crystal; system; theory; remark; shift on doping of the fourth-lowest level into which the conduction band edge splits (majority spin) [eV]; spectral weight of the fourth-lowest level into which the conduction band edge splits (majority spin) [%]
P-4m2 GaAlAs2 doped with 1.4×10²¹ cm⁻³ O (6.25% of the As sites); ordered alloy, periodic array of neutral dopants, at the undoped r2SCAN lattice, site symmetry mm2, no spin-orbit coupling; HSE06 on r2SCAN geometries; "not checked against measurements; another form is close in energy, and other methods may prefer it; the conduction band edge is ill-defined"; 0.548; 22